First-principles data

At the HSE06 at r2SCAN's lattice level, a vacancy–magnesium defect pair (V_C–Mg_Si) in 4H-silicon carbide [P63mc] (4H polytype, charge 0, Cs symmetry, local vibrational mode: the 2nd highest of 3, mostly of atoms other than the defect's Mg, in a phonon gap) (remark: its lab check passed, but had no case like this) shows a harmonic frequency of 699 cm⁻¹.
According to r2SCAN on r2SCAN+rVV10 geometries, a surface Hf atom (bonded to 6 O, and to Cl of the adsorbate; 4.0 Å below the adsorbate-free surface's top heavy atom) beside intact adsorbed Cl2 on amorphous HfO2 with 6.7 F per nm² (coverage 0.84 per nm²) (remark: one small patch, and a learned potential made the glass; the surface is metastable, as it has a lower form) has a Bader effective charge of hafnium in the ground state of 2.58 e and a Bader charge of Hf with the core hole (hole charge included) of 2.73 e.
According to DD-PBE0 on HSE06 geometries, a vacancy–strontium defect pair (V_O–Sr_Hf) in HZO [Pc] (polar orthorhombic phase, Hf and Zr in alternate (001) planes, charge +1, spin 1/2, on the O site with 2 Hf and 1 Zr at a mean 2.11 Å, about C1 symmetry, nucleus: Zr with 7 O at 2.07 to 2.26 Å, 2.07 Å from the atom with the most spin) (remark: this charge is never the stable one; the isotropic part lacks core polarization) has an anisotropic component (A∥ − A_iso)/2 of the ⁹¹Zr hyperfine tensor of -0.74 MHz.
At the DD-PBE0 + transition-state theory with r2SCAN prefactors level, a-In-Ga-Zn-O (In:Ga:Zn = 4:2:3) containing an H_i defect (168-atom sample no. 4) (remark: a learned potential made the glass; the activation energy is too high, to judge by measurements) shows a log10 D0 (cm²/s), q = +1, 100–400 °C of -0.3.
At the DD-r2SCAN level, S on Si's site next to S on Si's site in diamond cubic Si [Fd-3m] (net spin 1 μB at charge +1 and 0 μB at charge 0) (remark: depends on the cell's size) shows a (1+/0) donor level above the valence band of 0.98 eV and a (1+/0) donor level below the conduction band of 0.17 eV.
According to HSE06 ΔSCF on r2SCAN+rVV10 geometries, a B atom (bonded to 3 F, and to N of the surface) of intact adsorbed BF3 on bare (10-10) face of AlN (coverage 1.08 per nm²) (remark: not checked against measurements; at best metastable, as a reacted form is lower; a bond of the surface opens) has a B 1s binding energy shift relative to B bonded to 3 F in gas-phase BF3 of -3.79 eV.
According to DFT-HSE06, a hydrogen–silicon defect pair (H_i–Si_Al) in θ-aluminum oxide (charge +1, spin 1/2, on the Al site with 4 O at a mean 1.77 Å, about C1 symmetry, nucleus: O with 1 Si at 1.70 Å and 3 Al at 2.01 to 2.13 Å, 2.15 Å from the atom with the most spin) (remark: this charge is never the stable one) has a ¹⁷O A-tensor eigenvalue of smallest magnitude of -29.7 MHz, a principal component of A(¹⁷O) with the second-largest magnitude of -29.7 MHz, a ¹⁷O HFC principal value Aii (greatest in magnitude) of -54.0 MHz and a core-polarisation term of the isotropic ¹⁷O HFCC of 5.72 MHz.
According to r2SCAN molecular dynamics, the recoil ejection of F from the surface of fluorinated bixbyite In2O3(111), with 10.1 F per nm² (kick along the outward normal to the F atom, which has 1 F-In bond to the surface and is outermost, 1.78 nm² cell at 0 K, one trajectory after a recoil of 4.362 eV) has a strongest attractive force pulling the fluorine atom back towards the surface of 2.78 eV/Å, an outward normal displacement of F at peak force of 0.53 Å, a trajectory angle to the surface normal upon detachment of the fluorine of 16 °, a kinetic energy of the outgoing fluorine atom transverse to the surface normal as it comes free of 0.07 eV, a slab KE as F clears the surface of 0.21 eV and a max atomic displacement (slab atoms, at the time of F escape) of 0.27 Å.
At the r2SCAN molecular dynamics level, the recoil ejection of N from the surface of TiN (100) (bare starting surface, added oxygen coverage 8.4 nm⁻²) (kick along the outward normal to the N atom, which has 3 N-Ti bonds to the surface and lies 2.26 Å below the highest atom, 0.71 nm² cell at 0 K, one trajectory after a recoil of 10.14 eV) shows a magnetisation integrated within the N's atomic spheres at t = 4.65 fs of 0.00 μB, a magnetisation integrated within the N's atomic spheres at t = 9.81 fs of 0.00 μB, a magnetisation integrated within the N's atomic spheres at t = 14.86 fs of 0.65 μB, a magnetisation integrated within the N's atomic spheres at t = 23.07 fs of 1.09 μB, a magnetisation integrated within the N's atomic spheres at t = 32.5 fs of 1.36 μB and a magnetisation integrated within the N's atomic spheres at t = 52.29 fs of 1.63 μB.
At the HSE06 ΔSCF on r2SCAN geometries level, an In atom (neighbours O at 2.13, 2.15, 2.16, 2.16 and 2.22 Å; H at 2.01 Å; nearest metal In at 3.19 Å; 2.01 Å from the defect) at an O vacancy holding one H (charge -1; as H on metal; the missing O was bonded to 3 In; nearest metals In at 2.0 Å, In at 2.1 Å, In at 2.3 Å, In at 3.1 Å and In at 3.3 Å) in amorphous mixed oxide of indium, gallium and zinc in the atomic proportions 4:1:1 (remark: not checked against measurements; a learned potential made the glass; metals trap two of the electrons, and in HSE06 such forms are almost never as stable as charge +1; includes a lasting rearrangement of the glass; without the cell's charged background, about 0.2 eV higher per unit of positive charge) shows an EB(In 3d) − ⟨EB(In 3d, defect-free film)⟩ of -0.03 eV.
At the r2SCAN+rVV10 level, the reaction Si-C + HBr → Si-Br + H-C of one molecule with one Si-C bond in hydrogenated amorphous SiC with 42 atomic percent hydrogen (simulated as Si40C44H60) (at one 1.92 Å bond picked as typical, with the attacked Si bonded to 4 C, and the leaving C to 2 H and 2 Si at angles of 103°, 109° and 120° to the bond) (remark: the glass is a bond-switching model; other bonds change too; the highest of 2 saddles; a higher saddle may lie on the way) shows a ZPE correction to the barrier measured from the separated reactants (free gas and empty glass) of 0.02 eV.
According to DFT-r2SCAN, a free-standing 0.72 nm thick (100) film of Nb3Al [Pm-3n] (5 atomic layers, both faces Al/Nb-terminated, 300 K, current along the less conductive in-plane <100> axis) (remark: not checked against measurements; magnetic here, unlike the bulk, perhaps spuriously; functionals differ widely on its moments) has a ballistic conductance per unit width G/W of 4.55 G₀/nm, a G_ballistic/A of 0.492 ×10¹⁵ S/m², a specific ballistic conductance (G/A) divided by its bulk value of 0.511, a fraction of bulk conductivity at the same constant scattering time of 0.480 and a majority-spin ballistic conductance fraction G_maj/(G_maj + G_min) of 45 %.